DFT-r2SCAN predicts that a neutral V(N) center in Hf2(CN2)N2 in P-3m1, No. 164 (site 2c at 0 0 0.15, N-rich) has an E_form of 3.55 eV.